First-principles data

When Li₃RuO₄ (P2/c, #13) is calculated with r2SCAN, the vib. entropy (50 K) is 3.2 J/(mol K). When MnPO₄·H₂O (C2/c, #15) is calculated with r2SCAN+U, the vib. entropy (50 K) is 5.4 J/(mol K). When ScTi₂O₅ (Cc, #9) is calculated with r2SCAN+U, the vib. entropy (50 K) is 3.2 J/(mol K). We ran r2SCAN+U on MnAsO₄·H₂O (C2/c, #15) and found that its vib. entropy (50 K) is 7.2 J/(mol K). We ran r2SCAN+rVV10 on oxammite ((NH₄)₂C₂O₄·H₂O) and found that its vib. entropy (50 K) is 17 J/(mol K). When MgMnP₂O₇ (C2, #5) is calculated with r2SCAN+U, the vib. entropy (50 K) is 10 J/(mol K). When CaLaO₂(O₂) (Cm, #8) is calculated with r2SCAN, the vib. entropy (50 K) is 11.4 J/(mol K). When CoMnP2O7 (P1) is calculated with r2SCAN+U, the vib. entropy (50 K) is 11 J/(mol K). We ran r2SCAN+U on Cr(SO₄)F (C2/c, #15) and found that its vib. entropy (50 K) is 5.6 J/(mol K).